revTPSS gives a neutral N interstitial in Ti [Fm-3m] (27-atom cell, from the pure elements) (remark: doubtful: it includes the strain energy of another functional's geometry) a formation energy of -3.95 eV.
BLYP gives neutral O at an interstitial site (O(i)) in CaCl2 [Fm-3m, cubic] (24-atom cell, Cl-rich) (remark: doubtful: it includes the strain energy of another functional's geometry) a formation energy of 1.00 eV.